* Ge$_2$N$_2$S [Cmc2$_1$]: HSE06 average volume per atom 15.8 Å^3/atom
* LaScSe$_3$ [Pnma]: r²SCAN average volume per atom 25.9 Å^3/atom
* Li2Nb8Rh7Pt2 [I4/mmm]: r2SCAN+rVV10 E$_{form}$ -0.44 eV atom⁻¹
* Li$_2$TiCl$_6$(001) surface [C2/m]: r2SCAN+rVV10 VBM depth below vacuum 8.32 eV
* Ba3Al2Si2 [Immm], (001) surface: PBE specific surface energy 0.27 J/m²
* ThBeP$_2$ [I$\bar{4}$2d]: r2SCAN+rVV10 net magnetization 0.00 μB per atom
* RhTeI [C2/m]: r2SCAN+rVV10 calculated band gap E$_g$ 0.65 eV
* K$_4$FeCrO$_8$ [Pmn2$_1$]: r2SCAN+U average volume per atom 16.4 Å^3/atom
* Ca4Cu3Si3 [P21/m]: r²SCAN E$_{form}$ -0.42 eV atom⁻¹
* Th$_2$SbO$_2$(101) surface [I4/mmm]: r²SCAN work function 2.99 eV
* NaVTeO$_5$ [P2$_1$/c]: r²SCAN E$_{form}$ -1.97 eV atom⁻¹
* NdNiAl [P-62m]: PBEsol E$_{form}$ -0.50 eV atom⁻¹